Computed values

crystal, symmetry, functional, result
Fe2PtAu3Ir2, Pmmm, r2SCAN meta-GGA, net magnetic moment μ 1.1 μB/atom
Co2Cu, P-3m1, MACE-MPA-0 (machine-learned potential), G_VRH 87.34 GPa; Hill-averaged Young's modulus 224.9 GPa; elastic modulus C11 323.9 GPa; elastic modulus C12 129.2 GPa; elastic modulus C13 86.01 GPa; elastic modulus C33 338.5 GPa